PW91 gives the (001) face of orthorhombic Fe-Co compound Fe₂Co [Fmmm] (12.1 Å film) a mean density of states in a window of roughly ±0.2 eV centred on EF of 0.789 states/eV per atom, a spin polarization near EF of -51.78 % and a maximum site-projected spin moment of 2.710 Bohr magnetons.

DFT (PBEsol) predicts that monoclinic Au-Cu-Al compound AuCu₄Al₅ [Cm] has a mean density of states in a window of roughly ±0.2 eV centred on EF of 0.222 states/eV per atom.